Q: What does BEEF-vdW give for Zr4GaSi (I422)?
A: The ΔEf is -0.61 eV atom⁻¹.

Task: estimate the PBEsol result for ZrV2TaN4 (P2/m) (remark: doubtful: the run may have ended in a false, metastable or unconverged electronic or spin state).
Answer: ΔEf -1.29 eV atom⁻¹

Q: What does PET-MAD-S 1.6 (machine-learned potential) give for BaPbF6 (R-3m)?
A: The ΔEf is -2.98 eV atom⁻¹.

Task: estimate the LDA result for CaMgLuWO6 (Cm) (remark: doubtful: it includes the strain energy of another functional's geometry).
Answer: ΔEf -3.06 eV atom⁻¹